Computed values

## aluminum nitride (AlN), point defect Cr_Al, charge +2, spin 1/2, about Cs symmetry, nucleus: N with 1 Cr at 1.81 Å and 3 Al at 1.97 to 1.98 Å, 1.81 Å from the atom with the most spin
HSE06 results
nitrogen-14 hyperfine interaction tensor eigenvalue closest to zero: 1.19 MHz
intermediate-magnitude principal value of the ¹⁴N hyperfine tensor: -6.82 MHz
principal ¹⁴N hyperfine coupling constant of largest magnitude: -8.01 MHz
core spin-polarisation contribution to the ¹⁴N Fermi contact term: 1.30 MHz

## gallium nitride (GaN), (As_N + Fe_Ga) complex, charge 0, spin 5/2, about C3v symmetry, nucleus: N with 3 Ga at 1.94 Å and 1 Fe at 1.95 Å, 1.95 Å from the atom with the most spin, mean of 3 alike
HSE06 results
nitrogen-14 hyperfine interaction tensor eigenvalue closest to zero: 3.47 MHz
intermediate-magnitude principal value of the ¹⁴N hyperfine tensor: 3.58 MHz
principal ¹⁴N hyperfine coupling constant of largest magnitude: 6.21 MHz
core spin-polarisation contribution to the ¹⁴N Fermi contact term: -1.52 MHz

## h-BN (P63/mmc), C on B's site next to Mg on B's site, at the measured lattice, charge +1, spin 1/2, about C1 symmetry, nucleus: N with 2 B at 1.40 to 1.41 Å and 1 Mg at 1.94 Å, 2.66 Å from the atom with the most spin
HSE06 results
nitrogen-14 hyperfine interaction tensor eigenvalue closest to zero: 25.7 MHz
intermediate-magnitude principal value of the ¹⁴N hyperfine tensor: 27.0 MHz
principal ¹⁴N hyperfine coupling constant of largest magnitude: 67.3 MHz
core spin-polarisation contribution to the ¹⁴N Fermi contact term: -13.3 MHz

## hafnon (hafnium silicate), (N_O + P_Si) complex, charge -1, spin 1/2, about C1 symmetry, nucleus: N with 1 P at 1.56 Å and 2 Hf at 2.10 to 2.20 Å, part of the defect, 4.35 Å from the atom with the most spin
HSE06 results
remark: this charge is never the stable one
nitrogen-14 hyperfine interaction tensor eigenvalue closest to zero: 0.84 MHz
intermediate-magnitude principal value of the ¹⁴N hyperfine tensor: 0.88 MHz
principal ¹⁴N hyperfine coupling constant of largest magnitude: 1.10 MHz
core spin-polarisation contribution to the ¹⁴N Fermi contact term: 0.02 MHz

## sinoite (disilicon dinitride oxide), point defect Mn_Si, charge 0, spin 3/2, about C1 symmetry, nucleus: N with 2 Si at 1.71 to 1.72 Å and 1 Mn at 1.82 Å, 1.82 Å from the atom with the most spin
HSE06 results
nitrogen-14 hyperfine interaction tensor eigenvalue closest to zero: -2.39 MHz
intermediate-magnitude principal value of the ¹⁴N hyperfine tensor: -5.44 MHz
principal ¹⁴N hyperfine coupling constant of largest magnitude: -8.94 MHz
core spin-polarisation contribution to the ¹⁴N Fermi contact term: 0.21 MHz

## polar orthorhombic hafnium oxide (Pca21), (N_O + Ta_Hf) complex, charge +1, spin 1/2, on the O site with 3 Hf at a mean 2.10 Å, about C1 symmetry, nucleus: N with 1 Ta at 2.00 Å and 2 Hf at 2.25 to 2.26 Å, part of the defect and with the most spin
HSE06 results
remark: the electron may be partly the host's own
nitrogen-14 hyperfine interaction tensor eigenvalue closest to zero: -15.2 MHz
intermediate-magnitude principal value of the ¹⁴N hyperfine tensor: -16.3 MHz
principal ¹⁴N hyperfine coupling constant of largest magnitude: 95.4 MHz
core spin-polarisation contribution to the ¹⁴N Fermi contact term: -38.0 MHz

## beta-Si3N4 (P63/m), Mg on Si's site next to P on Si's site, charge +1, spin 1, about C1 symmetry, nucleus: N with 2 Si at 1.72 to 1.74 Å and 1 Mg at 1.98 Å, 3.17 Å from the atom with the most spin
HSE06 results
nitrogen-14 hyperfine interaction tensor eigenvalue closest to zero: -6.38 MHz
intermediate-magnitude principal value of the ¹⁴N hyperfine tensor: -6.78 MHz
principal ¹⁴N hyperfine coupling constant of largest magnitude: 43.7 MHz
core spin-polarisation contribution to the ¹⁴N Fermi contact term: -16.6 MHz